Computed values

We ran r2SCAN+rVV10, with independent particles on ZnGaSnSb3 [Imm2, orthorhombic] and found that its 193 nm k value of the film is 2.20 and its film refractive index at 193 nm is 0.89. When Ni [Fm-3m] is calculated with r2SCAN, with independent particles, the 193 nm k value of the film is 2.22 and the film refractive index at 193 nm is 1.35. We ran r2SCAN with the gap of HSE06, with independent particles on MgAl2O4 spinel [Fd-3m] and found that its 193 nm k value of the film is 0.00 and its film refractive index at 193 nm is 1.84. When double perovskite Ca2InOsO6 is calculated with r2SCAN with the gap of HSE06, with independent particles, the 193 nm k value of the film is 0.44 and the film refractive index at 193 nm is 2.25. We ran r2SCAN, with independent particles on Bi5Ir2O12 [C2/m] and found that its 193 nm k value of the film is 1.55 and its film refractive index at 193 nm is 2.36. We ran r2SCAN, with independent particles on Nd11Ru4In9 [Cmmm, orthorhombic] and found that its 193 nm k value of the film is 2.05, its film refractive index at 193 nm is 1.07 and its thickness needed to block 193 nm light to OD 3 is 55 nm. When alpha-SnSe [Pnma] is calculated with r2SCAN+rVV10 with the gap of HSE06, with independent particles, the 193 nm k value of the film is 2.35 and the film refractive index at 193 nm is 1.10. We ran r2SCAN with the gap of HSE06, with independent particles on La6Ga11TaO28 [C2, monoclinic] and found that its 193 nm k value of the film is 0.32 and its film refractive index at 193 nm is 2.49. When GaTiTaO6 [P42nm] is calculated with r2SCAN with the gap of HSE06, with independent particles, the 193 nm k value of the film is 0.92 and the film refractive index at 193 nm is 2.37. When Th2Au3Al4Si2 [Cmmm] is calculated with r2SCAN, with independent particles, the 193 nm k value of the film is 2.10, the film refractive index at 193 nm is 1.33 and the thickness needed to block 193 nm light to OD 3 is 53 nm. We ran r2SCAN, with independent particles on Ca2N [R-3m, rhombohedral] and found that its 193 nm k value of the film is 0.91 and its film refractive index at 193 nm is 1.46. When Sr2IrO4 [I41/acd, tetragonal] is calculated with r2SCAN, with independent particles, the 193 nm k value of the film is 0.80, the film refractive index at 193 nm is 2.44 and the thickness needed to block 193 nm light to OD 3 is 129 nm. We ran r2SCAN, with independent particles on ThAl3 [P63/mmc] and found that its 193 nm k value of the film is 2.71, its film refractive index at 193 nm is 1.12 and its thickness needed to block 193 nm light to OD 3 is 41 nm. We ran r2SCAN+U with the gap of HSE06, with independent particles on LiGaGe2O6 [C2/c] and found that its 193 nm k value of the film is 0.24 and its film refractive index at 193 nm is 2.09. We ran r2SCAN, with independent particles on UIrSi [Pnma, orthorhombic] and found that its 193 nm k value of the film is 2.08, its film refractive index at 193 nm is 1.87 and its thickness needed to block 193 nm light to OD 3 is 51 nm. We ran r2SCAN with the gap of HSE06, with independent particles on Cu2CdO4 [I41/a, tetragonal] and found that its 193 nm k value of the film is 0.97 and its film refractive index at 193 nm is 1.55.